PBE0-D3(BJ) run on gas-phase reaction Si(NEtMe)4 + H2O → Si(NEtMe)3(OH) + HNEtMe (remark: not checked against measurements) finished: reaction enthalpy at 298 K = -36.3 kJ/mol, reaction entropy at 298 K and 1 bar = 56 J/(mol K)
PBE0-D3(BJ) run on gas-phase reaction Mo(CH2CHCH2)Cp(CO)2 → MoCp(CO)2 + CH2CHCH2 (remark: not checked against measurements; a ground state's spin is unsure) finished: reaction enthalpy at 298 K = 329.3 kJ/mol, reaction entropy at 298 K and 1 bar = 204 J/(mol K)
PBE0-D3(BJ)//ωB97X-D3(BJ) run on the gas-phase abstraction Ru(cymene)(tmm) + CH3 → Ru(cyclo[C(C(CH3)2)CHCHC(CH3)CHCH])(tmm) + CH4, cymene: p-cymene, tmm: trimethylenemethane (remark: the same calculation in ωB97M-V missed its lab check on transition metals' reaction enthalpies) finished: reaction enthalpy at 298 K = -79.4 kJ/mol
ωB97M-V//PBE0-D3(BJ) run on gas-phase reaction W(NMe2)6 + H2O → W(NMe2)5(OH) + HNMe2 (remark: not checked against measurements) finished: reaction enthalpy at 298 K = -23.1 kJ/mol, Gibbs energy of reaction at 298 K and 1 bar = -41 kJ/mol, Gibbs energy of reaction at 500 K and 1 bar = -53 kJ/mol, Gibbs energy of reaction at 700 K and 1 bar = -64 kJ/mol
PW6B95-D3(BJ)//ωB97X-D3(BJ) run on exchange reaction TaF5(g) + BCl3(g) → TaClF4(g) + BCl2F(g) (remark: not checked against measurements) finished: reaction enthalpy at 298 K = -33.1 kJ/mol
CCSD(T)//ωB97X-D3(BJ) run on gas-phase H2 activation by Rh(CH2CHCH2)(CO)2 through oxidative addition to yield RhH2(CH2CHCH2)(CO)2 (remark: the same calculation in ωB97M-V missed its lab check on transition metals' reaction enthalpies; a species has a lower, rearranged form) finished: reaction enthalpy at 298 K = 30.4 kJ/mol
r2SCAN-D4//PBE0-D3(BJ) run on the gas-phase reaction SiH3(NEt2) → SiH(NEt2) + H2 finished: reaction enthalpy at 298 K = 155.2 kJ/mol
ωB97M-V//ωB97X-D3(BJ) run on the gas-phase ligand exchange Ir(acac)(cod) + SiH2Cl2 → Ir(cod)Cl + SiH2ClOC(CH3)(CHC(CH3)(O)), acac: acetylacetonate, cod: 1,5-cyclooctadiene (remark: not checked against measurements) finished: reaction enthalpy at 298 K = 83.2 kJ/mol, Gibbs energy of reaction at 100 °C and 1 bar = 70.8 kJ/mol, Gibbs energy of reaction at 200 °C and 1 bar = 67.5 kJ/mol, Gibbs energy of reaction at 300 °C and 1 bar = 64.2 kJ/mol, Gibbs energy of reaction at 400 °C and 1 bar = 60.8 kJ/mol
CCSD(T)//ωB97X-D3(BJ) run on gas-phase addition reaction of WO2Cl2 with SiH4 giving W(SiH3O)(OH)Cl2 (remark: not checked against measurements; strong spin-orbit coupling is left out) finished: reaction enthalpy at 298 K = 52.0 kJ/mol
ωB97M-V//ωB97X-D3(BJ) run on the gas-phase protolysis SnCl4 + N2H4 → Sn(NH2NH)Cl3 + HCl finished: reaction enthalpy at 298 K = 63.2 kJ/mol, Gibbs energy of reaction at 100 °C and 1 bar = 61.1 kJ/mol, Gibbs energy of reaction at 200 °C and 1 bar = 60.6 kJ/mol, Gibbs energy of reaction at 300 °C and 1 bar = 59.9 kJ/mol, Gibbs energy of reaction at 400 °C and 1 bar = 59.1 kJ/mol
ωB97M-V//PBE0-D3(BJ) run on gas-phase reaction AlH2(dmap) → AlH(CH3N(CH2)CH2CH(CH3)O) + H2, dmap: 1-dimethylamino-2-propoxide (remark: this method missed its lab check) finished: reaction enthalpy at 298 K = 118.3 kJ/mol
PBE0-D3(BJ)//ωB97X-D3(BJ) run on exchange reaction WOCl4(g) + AlH3(g) → WH(O)Cl3(g) + AlH2Cl(g) (remark: not checked against measurements) finished: reaction enthalpy at 298 K = -84.8 kJ/mol
ωB97M-V//ωB97X-D3(BJ) run on gas-phase protolysis NiCp2 + HCOOH → Ni(HCOO)Cp + CpH (remark: this method missed its lab check on transition metals' reaction enthalpies) finished: reaction enthalpy at 298 K = 29.7 kJ/mol, Gibbs energy of reaction at 100 °C and 1 bar = 17.2 kJ/mol, Gibbs energy of reaction at 200 °C and 1 bar = 14.1 kJ/mol, Gibbs energy of reaction at 300 °C and 1 bar = 11.2 kJ/mol, Gibbs energy of reaction at 400 °C and 1 bar = 8.3 kJ/mol
r2SCAN-D4//PBE0-D3(BJ) run on gas-phase reaction CH3NCHC(CH2)OH → CH2NCHC(CH2)OH + H (remark: not checked against measurements) finished: reaction enthalpy at 298 K = 323.4 kJ/mol
ωB97M-V//ωB97X-D3(BJ) run on the gas-phase ligand exchange Pt(CH2CHCH2)2 + SiH2Cl2 → Pt(CH2CHCH2)Cl + SiH2ClCH2CHCH2 (remark: not checked against measurements) finished: reaction enthalpy at 298 K = 67.5 kJ/mol, Gibbs energy of reaction at 100 °C and 1 bar = 52.6 kJ/mol, Gibbs energy of reaction at 200 °C and 1 bar = 49.7 kJ/mol, Gibbs energy of reaction at 300 °C and 1 bar = 47.0 kJ/mol, Gibbs energy of reaction at 400 °C and 1 bar = 44.6 kJ/mol
r2SCAN-D4//ωB97X-D3(BJ) run on gas-phase protolysis CoCp(CO)2 + HCl → CoCl(CO)2 + CpH (remark: the same calculation in ωB97M-V missed its lab check on transition metals' reaction enthalpies) finished: reaction enthalpy at 298 K = 90.3 kJ/mol
r2SCAN-D4//PBE0-D3(BJ) run on gas-phase reaction Ti(NEt2)4 + HF → TiF(NEt2)3 + HNEt2 (remark: not checked against measurements) finished: reaction enthalpy at 298 K = -135.3 kJ/mol
PBE0-D3(BJ)//ωB97X-D3(BJ) run on gas-phase oxidative addition Ir(C2H4)Cp + SiH2Cl2 → IrH(SiHCl2)(C2H4)Cp (remark: the same calculation in ωB97M-V missed its lab check on transition metals' reaction enthalpies) finished: reaction enthalpy at 298 K = -275.7 kJ/mol
PBE0-D3(BJ) run on the gas-phase reaction MoO2Cl2 + HF → MoO2FCl + HCl (remark: not checked against measurements) finished: reaction enthalpy at 298 K = 7.1 kJ/mol, reaction entropy at 298 K and 1 bar = 8 J/(mol K)
r2SCAN-D4//ωB97X-D3(BJ) run on exchange reaction Nb(CH3)3Cl2(g) + BH3(g) → NbH(CH3)3Cl(g) + BH2Cl(g) (remark: not checked against measurements) finished: reaction enthalpy at 298 K = 70.2 kJ/mol
PBE0-D3(BJ)//ωB97X-D3(BJ) run on the gas-phase addition MoO2(acac)2 + H2O → MoO(acac)2(OH)2, acac: acetylacetonate (remark: not checked against measurements) finished: reaction enthalpy at 298 K = 52.5 kJ/mol
CCSD(T)//PBE0-D3(BJ) run on gas-phase reaction MoO2Cl → MoO2 + Cl (remark: a large T1 diagnostic) finished: reaction enthalpy at 298 K = 440.6 kJ/mol
rev-vdW-DF2//PBE0-D3(BJ) run on gas-phase reaction Co(iPr-amd)2 → Co(CH3CH(CH3)NC(CH3)NCHCH3)(iPr-amd) + CH3, iPr-amd: N,N'-diisopropylacetamidinate (remark: not checked against measurements; a ground state's spin is unsure) finished: reaction enthalpy at 298 K = 233.7 kJ/mol
optB88-vdW//PBE0-D3(BJ) run on gas-phase reaction MoOBr2 → MoOBr + Br (remark: not checked against measurements) finished: reaction enthalpy at 298 K = 378.1 kJ/mol